Formula	Symmetry	Functional	Magnetization M [μ_B/atom]
BiCuO2	P2_1/m, #11	optB86b-vdW	0.0
Ag2CoNiO4	P2/m, #10	DFT (r2SCAN)	0.1